clean Ru(0001), surface Ru atom (bonded to H and 9 Ru, and to C of the adsorbate; level with the adsorbate-free surface's top heavy atom) beside intact adsorbed butanal, coverage 0.99 per nm²
functional: r2SCAN ΔSCF on r2SCAN+rVV10 geometries
remark: its lab check passed, but had no case like this
Ru 3d5/2 binding energy (referenced to the Fermi level, calibrated to one measured line): 279.78 eV
ΔE_B(Ru 3d5/2) relative to the substrate line: -0.22 eV
Ru 3d5/2 core-level shift excluding final-state screening, relative to the same line of the substrate: -0.22 eV
final-state component of the Ru 3d5/2 CLS (referenced to the substrate line): 0.00 eV

bare RuAl(110), surface Ru atom (bonded to 6 Al and 4 Ru, and to S of the adsorbate; 0.2 Å above the adsorbate-free surface's top heavy atom; one of 2 alike) beside reacted SF4 (split into FS (on Ru), F (on Al) and 2 × F (on Al and Ru)), coverage 1.00 per nm²
functional: r2SCAN ΔSCF on r2SCAN+rVV10 geometries
remark: its lab check passed, but had no case like this; its calibration, in a metal, may not carry over; other products may be lower
Ru 3d5/2 binding energy (referenced to the Fermi level, calibrated to one measured line): 279.08 eV